Computed values

r²SCAN+rVV10 run on CdAg3Na8 (space group P422) finished: net magnetization = 0.00 Bohr magnetons per atom
the study of a defect (r²SCAN+rVV10, along one configuration coordinate) run on chalcopyrite LiInTe2 (space group I-42d), Sb on Te's site finished: acceptor-related photoluminescence bandwidth (room temperature) = 0.31 eV, Huang-Rhys factor of the defect = 13.0
DFT-r2SCAN run on PtNaAsSeS (space group P21) finished: energy separation between the CBM and the opposite-spin conduction band edge = 0.00 eV, energy separation to the next conduction band at the CBM = 1.06 eV, smallest separation ΔE_min to the next band for near-edge hole states = 0.00 eV, lowest hole effective mass in any crystal direction = 0.73 m₀, m_h* along the heaviest direction = 5.41 m₀, splitting between the spin-up and spin-down valence band maxima = 0.00 eV
r²SCAN+rVV10 run on K2Sc8S9 (space group P63/mmc) finished: average volume per atom = 20.2 Å3/atom
DFT-HSE06 run on Ga2Zn2O5 (space group Cmcm) finished: calculated E_g^dir = 2.84 eV, bandgap calculated with spin–orbit coupling (SOC) = 2.84 eV
the study of a defect (r²SCAN+rVV10, against HSE06's band edges) run on lanthanum silver oxysulfide (LaAgOS) (space group P4/nmm), oxygen-site nitrogen finished: defect formation enthalpy at mid-gap E_F under the growth conditions most favourable to the defect = 3.05 eV
DFT-r2SCAN run on Ga3PtCa2 (space group Cm) finished: modulus of rigidity = 36 GPa, Young's modulus (Y) = 92 GPa
r²SCAN+rVV10 run on BeCdSe2 (space group Pna21) finished: average volume per atom = 21.9 Å3/atom
DFT-HSE06 run on Sn5Mg2Se12 (space group P2/m) finished: calculated VBM–CBM gap = 1.05 eV
DFT-r2SCAN run on PdGe2 (space group Pnnm) finished: net magnetization = 0.00 Bohr magnetons per atom
DFT-r2SCAN run on W15OsZr8O64 (space group R3) finished: formation energy per atom = -2.58 eV/atom
HSE06 with spin-orbit coupling where it matters, averaged at 300 K run on GaSiHS (space group Pnma) finished: average hole effective mass (HSE06) = 0.73 m₀
DFT-PBEsol run on NiYGe (space group Pnma) finished: net magnetization = 0.00 Bohr magnetons per atom
r²SCAN+rVV10 run on CaPtC4N4 (space group I4/m) finished: average volume per atom = 18.5 Å3/atom
DFT-r2SCAN run on Nb3Ti5B8C4 (space group R-3m) finished: net magnetization = 0.00 Bohr magnetons per atom
r²SCAN+rVV10 run on Hf2Si2TeSe (space group P4mm) finished: theoretical density = 8.49 g/cm^3, E_hull (compound itself excluded from the hull) = 10 meV/atom, crystal binding energy relative to isolated atoms = 5.67 eV/atom, Fermi-level density of states = 0.13 per eV per atom
DFT-r2SCAN run on K2Ba10Si4O18(O2) (space group P4/m) finished: calculated VBM–CBM gap = 2.13 eV
DFT-r2SCAN run on NaY7C4 (space group P-6m2) finished: calculated VBM–CBM gap = 0.00 eV
r²SCAN+D4 run on LuTe3 (space group P-1) finished: modulus of rigidity = 12 GPa, Young's modulus (Y) = 31 GPa
derived from HSE06, and from the study of doping limits (r²SCAN, against HSE06's band edges) run on MgAl2SiP4 (space group I-42m) finished: energy difference between the n-type and p-type doping limits = 1.02 eV
DFT-HSE06 run on IrSbPS4Br3 (space group P-1) finished: calculated VBM–CBM gap = 2.57 eV
DFT-HSE06 run on bismuth antimonate (BiSbO4) (space group P-1) finished: calculated E_g^dir = 3.47 eV, bandgap calculated with spin–orbit coupling (SOC) = 3.34 eV
DFT-r2SCAN run on RuTi2O6 (space group P42/mnm) finished: average volume per atom = 10.5 Å3/atom
r²SCAN+rVV10 run on Ga13As5O32 (space group P-1) finished: B_0 = 193 GPa